α-quartz GeO2, Al–Si complex (Al_Ge–Si_Ge), charge 0, spin 1/2, about C1 symmetry, nucleus: Ge with 4 O at 1.72 to 1.75 Å, 3.96 Å from the atom with the most spin | PBEsol on HSE06 geometries (remark: HSE06, which gave the structure, may spread the hole too far) | germanium-73 quadrupole coupling constant (QCC) 15.3 MHz | ∫(ρ↑ − ρ↓) dV over the atom's Voronoi cell -0.001 electrons
wurtzite AlN (space group P63mc), Ge on Al's site next to Ti on Al's site, charge +1, spin 1/2, about Cs symmetry, nucleus: Ge with 4 N at 1.86 to 1.89 Å, part of the defect, 3.24 Å from the atom with the most spin | PBEsol on HSE06 geometries | germanium-73 quadrupole coupling constant (QCC) 9.58 MHz | ∫(ρ↑ − ρ↓) dV over the atom's Voronoi cell 0.020 electrons